With HISS, we obtain for a Si dangling bond (backed by two Si and one Ge, a centre of the Pb family) with B in place of the Si near the interface of SiO2 on Si0.5Ge0.5(001) strained to Si (0.9 Å into the Si0.5Ge0.5 from interface 1) (remark: one site in one model; not checked against measurements) a passivation reaction energy (negative if exothermic) exchanging atoms with α-rhombohedral B and Si (Fermi level at mid-gap of Si0.5Ge0.5) of 0.08 eV.